Calculated properties

compound; case; theory; remark; stable charge state q for E_F anywhere in the Si0.75Ge0.25 band gap [e]
SiO2 on strained Si0.75Ge0.25(001), lattice-matched in-plane to Si; Si dangling bond (backed by two Si and one Ge, a model of the Pb1 centre) with N in place of the Si near the interface, 1.0 Å into the Si0.75Ge0.25 from interface 1; DFT-r2SCAN; "one site in one model; shallow levels aren't counted"; 0.00